Simulation summary

- Li2CaMgBrCl5 (space group P1, triclinic): r2SCAN enthalpy of formation -2.23 eV per atom
- ordered In0.4Al0.6As (space group I-4m2, tetragonal): PET-OMAD-S (machine-learned potential) enthalpy of formation -0.33 eV per atom
- ScZn3InO6 (space group R3m, rhombohedral): PBEsol enthalpy of formation -1.90 eV per atom
- cubic Pt3Al, biaxial ε_∥ = +0.8%, (110) plane: r²SCAN-L density of states N(E) averaged over approximately E_F ± 0.2 eV 0.731 states/eV per atom, mean carrier speed at the Fermi energy 3.802 10⁵ m/s, strain energy per atom 2.206 meV per atom, average in-plane stress (σ_xx + σ_yy)/2 (tensile > 0) 2.947 GPa